Computed values

- In-Zn-O in the amorphous phase (In:Zn at. ratio 5:1), In atom (bonded to 5 O at 2.02 to 2.29 Å), pristine, quenched model 2: HSE06 on r2SCAN geometries (remark: such values missed their lab check, which had only other elements; a learned potential made the glass) nuclear quadrupole interaction constant C_Q(¹¹⁵In) -439 MHz
- thermal ALD of RhSi on Si-terminated MnP-type RhSi(011) (axes b < a < c) from Rh(C2H4)2Cp, then Si2H6, doses: 10 Pa for 2 s then 100 Pa for 10 s, with 5 s purges: a mean-field microkinetic model on r2SCAN+rVV10//rev-vdW-DF2 (worse than guessing on published processes) (remark: this model missed its lab check; the model has no sink for the precursor's carbon, so any that stays limits growth; self-limited growth, with solid C favoured) net Rh deposition per ALD cycle at 400 °C 1.2 atoms/nm², net Si deposition per ALD cycle at 400 °C 1.6 atoms/nm²
- Rh adatom on a free-standing 1T-PtSe2 monolayer containing a single top-layer Se vacancy, at the top of the penetration barrier: r2SCAN+rVV10 height above the mid-plane of the sheet 0.45 Å, q_Bader(Rh) 0.26 e, local magnetic moment on the Rh atom from Hirshfeld partitioning 0.75 Bohr magnetons, total spin moment of the cell 1 Bohr magnetons, nearest-neighbour Rh–Se distance 2.38 Å, nearest-neighbour Rh–Pt distance 2.47 Å
- a shorted capacitor of wurtzite Al0.67Sc0.33N (0001) between SrO-ended SrRuO3(001) electrodes, 8 cation planes thick, ordered alloy with zigzag chains of the rarer cation, cubic perovskite SrRuO3 strained to fit the film, abrupt single-domain model, polarity named as it started, at the interface that the polarization points toward: r2SCAN+rVV10 (remark: not checked against measurements; the electrode is strained by up to 6.2%; the film didn't stay uniform, so its phase and any polarization are only the starting ones; an electrode reconstructed) number of contacts from film N to electrode Sr, normalized by interface area 6.0 per nm², d_min(N_film–Sr_electrode) 2.88 Å, interatomic distance averaged over N(film)···Sr(electrode) contacts 3.08 Å, number of contacts from film Al to electrode Sr, normalized by interface area 12.1 per nm², d_min(Al_film–Sr_electrode) 3.10 Å, interatomic distance averaged over Al(film)···Sr(electrode) contacts 3.36 Å